Calculated properties

Crystal	Space group	System	Method	Remark	Result
MoTa	P4mm	-	r²SCAN	-	density of electronic states g(E) within roughly 0.2 eV on either side of the Fermi level 0.666 states/eV per atom
As<sub>2</sub>Cd<sub>2</sub>PSbSi<sub>2</sub>	C2	-	GGA-PBEsol	-	incompressibility 66 GPa
Al<sub>5</sub>CoCuPt	P4mm	(110) surface, 10.0 Å thick film	HSE06	doubtful	work function 4.69 eV
BiLuO<sub>2</sub>	R-3m	(11-20) surface, 3.4 Å thick film	HSEsol	doubtful: this k-mesh is coarse for a metal	E<sub>vac</sub> − E<sub>CBM</sub> 3.63 eV
CaCoF<sub>4</sub>	I4<sub>1</sub>/a	(001) surface, 10.9 Å thick film	PBEsol+U	doubtful: it includes the strain energy of another functional's geometry	E<sub>surf</sub> 0.73 J/m2
K<sub>2</sub>ScTe<sub>4</sub>Y	P2/m	neutral yttrium vacancy (VY), 32-atom supercell	r²SCAN	doubtful: the moment doesn't fit the electron count, so bands are partly filled on this k-mesh	M<sub>tot</sub> per cell 2.15 μB; highest spin magnetic moment among all atomic sites 0.331 μB
Mg2Al3B10	P6/mmm	-	HSE06	-	density of electronic states g(E) within roughly 0.4 eV on either side of the Fermi level 0.077 states/eV per atom
F<sub>8</sub>NiPd<sub>2</sub>	C2/m	(100) surface, 8.9 Å thick film	MACE-MPA-0 (machine-learned potential)	not the ground state	E<sub>surf</sub> 0.99 J/m2
Fe<sub>4</sub>MnNi<sub>5</sub>	P4/m	-	HSE06	-	total magnetic moment per atom 1.98 μ_B/atom
BaClO<sub>2</sub>Sb	Cmcm	(100) surface, 11.6 Å thick film	r²SCAN	-	E<sub>surf</sub> 0.84 J/m2
Hf2AlN	R-3m	(11-20) surface, 7.9 Å film	HSE06	-	computed electronic band gap 0.00 eV
In7GaP4As4	Pmm2	neutral P interstitial, 32-atom cell	r²SCAN	-	maximum change in position of a host atom 0.987 angstrom